Ca2ZnGe2O7 (P-42_1m), (201) facet by r2SCAN -> surface formation energy 0.90 J/m2
CoRu3 (Cmmm), (001) surface by r2SCAN -> surface formation energy 2.86 J/m2